Calculated properties

Within r2SCAN on r2SCAN+rVV10 geometries, a surface W atom (bonded to 10 W, and to Si and Cl of the adsorbate; 0.1 Å above the adsorbate-free surface's top heavy atom) beside reacted SiH3Cl (split into SiH3 (on W) and Cl (on W)) on bare W(110) (coverage 0.88 per nm²) (remark: other products may be lower) is found to have a ground-state QTAIM charge of W of 0.13 e and a W Bader charge (core-hole state, incl. hole charge) of -0.48 e. A W atom (in C5O5W; bonded to 5 C, and to O of the surface) of the adsorbed product of the step W(CO)6 → W(CO)5* + CO on hydroxylated α-cristobalite SiO2(101) (single silanols, 4.9 OH/nm²) (surface concentration Γ = 0.61 nm⁻²) was studied in r2SCAN on r2SCAN+rVV10 geometries (remark: the product may have lower forms), where its ground-state QTAIM charge of W equals 1.59 e, its W Bader charge (core-hole state, incl. hole charge) equals 1.36 e and its change in adsorbate Bader electron population from the ground state to the core-hole state (overestimates electron transfer) equals 0.09.